First-principles data

DFT-r2SCAN gives tetragonal GaGe2Sb (I-42d, #122) (pressure: 4.5 GPa) a ΔV/V of -6.462 %.
DFT-r2SCAN gives BaSrTe2 (P4/mmm) (at 3 GPa) a ΔV/V of -7.491 %.
DFT-r2SCAN gives trigonal Al3AsSb2 (P3m1, #156) (pressure: 0.5 GPa) a ΔV/V of -0.813 %.
DFT-HSE06 gives rhombohedral ordered CdS0.2Se0.6Te0.2 (R3m, #160) (pressure: 8 GPa) a ΔV/V of -11.65 %.
DFT-r2SCAN predicts that tetragonal TiS2 (P42/mnm, #136) (pressure: 2 GPa) has a ΔV/V of -2.096 %.
DFT-r2SCAN gives trigonal InGa5Bi6 (P3m1, #156) (pressure: 4 GPa) a ΔV/V of -7.716 %.
DFT-HSE06 predicts that rhombohedral Ba2OsBiO6 (R-3, #148) (pressure: 1.5 GPa) (remark: not the ground state) has a ΔV/V of -1.040 %.
r2SCAN+D3(BJ) gives rhombohedral Bi4Se2S (R-3m, #166) (pressure: 4.5 GPa) a ΔV/V of -8.961 %.